{"formula": "amorphous Ga-Zn mixed oxide with a molar Ga-to-Zn ratio of 1:5", "case": "Zn atom (bonded to 4 O; 2.37 Å from the defect) at an O vacancy (charge 0; the missing O was bonded to 4 Zn; nearest metals Zn at 1.5 Å, Zn at 1.6 Å, Zn at 2.3 Å, Zn at 2.4 Å and Zn at 3.6 Å)", "xc": "r2SCAN", "remark": "such values missed their lab check; a learned potential made the glass", "⁶⁷Zn NMR quadrupolar coupling parameter C_Q [MHz]": 18.9, "EFG asymmetry parameter η": 0.83}
{"formula": "isolated neutral O–Ne diatomic system", "case": "state: lowest found, energy reference: free atoms", "xc": "scalar-relativistic ωB97M-V", "remark": "not checked against measurements", "interatomic potential at 0.07 Å [eV]": 10410.6, "interatomic potential at 0.1 Å [eV]": 6188.1, "interatomic potential at 0.125 Å [eV]": 4337.1, "interatomic potential at 0.15 Å [eV]": 3188.5, "interatomic potential at 0.2 Å [eV]": 1920.9, "interatomic potential at 0.25 Å [eV]": 1262.7}
{"formula": "reaction Ru(dmbd)(CO)3* → Ru(dmbd)(CO)2* + CO* on Ru(0001) precovered with 0.6 dmbd per nm²", "case": "1.59 nm² cell, dmbd: 2,3-dimethylbutadiene", "xc": "r²SCAN+rVV10//rev-vdW-DF2", "remark": "the same calculation in rev-vdW-DF2 missed its lab check on clean surfaces' barriers", "transition-state energy relative to the gas-phase reactant [eV]": -4.20, "ΔΔE_TS (covered − clean, each vs. gas phase) [eV]": 0.02}
{"formula": "gaseous [(InF3)2]⁻", "case": "doublet, rearranged, anion of: indium trifluoride dimer", "xc": "ωB97X-D3(BJ)", "In–In distance [Å]": 3.053, "shortest In–F distance [Å]": 1.970}